Computed values

| compound | symmetry | case | functional | remark | result |
|---|---|---|---|---|---|
| TiPdTe4 | #164 | Co_Pd, 1 out of 4 | r²SCAN | doubtful: it includes the strain energy of another functional's geometry | substitution energy E_sub 0.20 eV |
| ordered Hf0.5Zr0.5TiCN | #12 | - | PBEsol | - | formation energy from the elements -1.39 eV per atom |